When a Ge(Mg) center in post-perovskite MgGeO₃ is calculated with r²SCAN with HSE06 band edges (remark: further charges may be stable), the E_ZPL (hole capture, initial charge 0) is 2.89 eV, the E_rel (h⁺ capture at q = 0) is 1.12 eV, the mean energy of the phonons coupled to hole capture by a centre of charge 0 is 70 meV, the S (Huang–Rhys, lower bound) for h⁺ capture at q = 0 is 16.0, the classical hole capture barrier (q = 0) is 0.70 eV and the peak emission energy E_em for hole capture at charge 0 (if radiative) is 1.77 eV. We ran r²SCAN with HSE06 band edges on an O(Se) center in RuSe₂ (Pa3̄, No. 205) (remark: further charges may be stable) and found that its ZPL of the conduction-band-to-defect transition (initial charge state +1) is 0.90 eV, its reorganisation energy λ for electron capture by a centre of charge +1 is 0.58 eV, its mean phonon energy of the q → q − 1 electron-capture transition with q = +1 is 24 meV, its HR factor S, lower limit (e⁻ capture, charge state +1) is 24.0 and its classical ΔE_b for nonradiative electron capture at charge +1 is 0.04 eV. We ran r²SCAN with HSE06 band edges on a S(Al) center in Al₅As₃S₃ (Pmm2, No. 25) (Wyckoff position 1a (0, 0, 0)) and found that its E_ZPL (hole capture, initial charge -1) is 1.21 eV, its E_rel (h⁺ capture at q = -1) is 0.24 eV, its mean energy of the phonons coupled to hole capture by a centre of charge -1 is 37 meV, its S (Huang–Rhys, lower bound) for h⁺ capture at q = -1 is 6.5, its classical hole capture barrier (q = -1) is 0.98 eV and its peak emission energy E_em for hole capture at charge -1 (if radiative) is 0.97 eV. When Zn on W's site in 2H-WS2 (P63/mmc) is calculated with r²SCAN+rVV10 with HSE06 band edges (remark: further charges may be stable), the E_ZPL (hole capture, initial charge -2) is 1.06 eV, the E_rel (h⁺ capture at q = -2) is 0.05 eV, the peak emission energy E_em for hole capture at charge -2 (if radiative) is 1.01 eV and the emission FWHM at room temperature for hole capture in charge state -2 is 0.12 eV.